DFT results

crystal	symmetry	case	theory	remark	ΔE_sub [eV]
Ni3ZnO7	R-3	S_O (next to 3 Ni), site fraction 1/28	hybrid DFT (HSE06)	-	1.3
stannite copper cadmium tin sulfide	I-42m	Si_Cu, site fraction 1/8	DFT (LDA)	doubtful: it includes the strain energy of another functional's geometry	2.1
Ba2LuBiO6	C2/m	Ge_Bi, site fraction 1/4	DFT (r2SCAN)	-	-0.4
ordered Sn0.0625Ge0.75Si0.1875	P3m1	Sb_Si (site 2 of 3), site fraction 1/9	hybrid DFT (HSE06)	-	0.8
Ti5Ru4Ga	P4/mmm	Al_Ga, site fraction 1/4	hybrid DFT (HSE06)	-	0.1
ordered ZnS0.625Se0.375	Pmm2	Br_Se (site 2 of 2), site fraction 1/6	hybrid DFT (HSE06)	doubtful: it includes the strain energy of another functional's geometry	2.1
ordered Hf0.5Zr1.5N	Amm2	C_N (next to 1 Hf and 5 Zr), site fraction 1/8	DFT (r2SCAN)	-	1.9
La2CoAl8	Cmmm	Ga_Al (site 3 of 3), site fraction 1/24	DFT (r2SCAN)	-	0.0
ordered Hf0.5Ti0.5O2	Pnc2	Sc_Ti, site fraction 1/4	SCAN+rVV10	doubtful: it includes the strain energy of another functional's geometry	1.7
LaNiSb	P63/mmc	Pb_Sb, site fraction 1/8	DFT (PBEsol)	-	1.5
CdHg6SeTe6	Imm2	Ga_Hg (site 1 of 3), site fraction 1/12	DFT (PBEsol)	doubtful	0.1
CaGeO3 perovskite	Pnma	Zn substituting for Ge, 1 in 8	hybrid DFT (HSE06)	-	5.5
YB2C	Pbam	S substituting for B (next to 1 B and 2 C), 1 in 16	hybrid DFT (HSE06)	-	2.9
NaBGeO4	I-4	Pb_Na, site fraction 1/8	WC	doubtful: it includes the strain energy of another functional's geometry	4.6
Fe11Si5	Pm-3m	Bi_Fe (next to 8 Fe), site fraction 1/22	DFT (PBEsol)	-	4.2
LaY2Ni4Zn2	C2/m	Ti_Y, site fraction 1/8	mBEEF	doubtful: it includes the strain energy of another functional's geometry	0.9